r²SCAN predicts that cubic MgPdSi (No. 216) has a formation energy of -0.41 eV/atom.

r²SCAN predicts that hexagonal AcTiSi3 (No. 194) has a volume of 20.4 Å³/atom.

HSE06, on the structure from r²SCAN, of the electrons alone, at long wavelengths gives monoclinic sodium metaantimonite (NaSbO2) (No. 15) a birefringence in HSE06 of 0.210 and a refractive index in HSE06 of 1.977.

r²SCAN+rVV10, for the best-conducting or the mean polarisation gives KIn2S3 (P-3m1) a photon energy at which transitions between bands give an ε2 of 1 for the best-conducting or the mean polarisation of 1.31 eV and an energy of the lowest plasmon for the best-conducting or the mean polarisation of 1.64 eV.

Experimentally, AgGaS2 (I-42d) has a density of 4.72 g/cm³ (chalcopyrite, X-ray). r²SCAN+rVV10 gives chalcopyrite AGS (No. 122) a density of 4.73 g/cm³, an energy above competing phases of -72 meV/atom and a cohesive energy of 3.71 eV/atom.

Experimentally, LiAlO2 (R-3m) has a density of 3.4 g/cm³ (α, theoretical density). r²SCAN predicts that alpha-LiAlO2 (R-3m) has a density of 3.41 g/cm³.

r²SCAN+rVV10 gives orthorhombic Sr2SnSe4 (No. 40) a volume of 31.3 Å³/atom.

a learned potential, harmonic, on a structure that the potential relaxed and DFT didn't gives monoclinic LuSiB3O8 (No. 14) a lowest optical phonon at Γ (negative if imaginary) by a learned potential of 84 cm⁻¹, a highest phonon at Γ without the LO shift by a learned potential of 1229 cm⁻¹, a lowest phonon among the waves that double the cell (negative if imaginary) by a learned potential of 72 cm⁻¹, a most imaginary phonon (negative, or 0 if there is none) by a learned potential of 0 cm⁻¹, a top of the phonon spectrum by a learned potential of 1304 cm⁻¹ and a mean phonon frequency by a learned potential of 622 cm⁻¹.

HSE predicts that triclinic NaSn2F5 (No. 2) has a computed least direct gap of 4.26 eV.

r²SCAN predicts that tetragonal NaCd3Sn (No. 139) has a magnetic moment of 0.00 μB/atom.

GGA-PBEsol gives inverse perovskite Dy3InN a mean linear thermal expansion at 300 K in the full quasi-harmonic approximation by PBEsol of 8.9 10⁻⁶/K and a share of the positive part of the expansion at 300 K that modes with a negative Grüneisen parameter cancel, by PBEsol of 0.0 %.

HSE predicts that orthorhombic Cs2CdTiSe4 (No. 70) has a computed band gap of 3.10 eV.